[r2SCAN+rVV10] clean molybdenum (110) surface, (cyclopentadienyl)indium adsorbed, 1.12 nm² cell (remark: the adsorbed molecule has a nearly broken bond): E_ads of the molecule (negative = bound) = -2.71 eV